| formula | space group | case | functional | largest on-site spin moment [μB] | ΔE vs. the calculation with initially parallel spins [meV per Mn atom] |
|---|---|---|---|---|---|
| MnZn2WO6 | P1 | spins 120° spiral | BLYP | 4.420 | -13.61 |